r2SCAN predicts that TeO2 (P-421m) has a magnetization M of 0.00 μB/atom.
r2SCAN+rVV10 gives CrMoSe₂S₂ (Pmc2₁) a magnetization M of 0.00 μB/atom.
r2SCAN predicts that Fe2IrB (I-4) has a magnetization M of 1.50 μB/atom.
r2SCAN gives Ca2Tm5S8 (I4/mmm) (remark: 4f moments left out) a magnetization M of 0.00 μB/atom.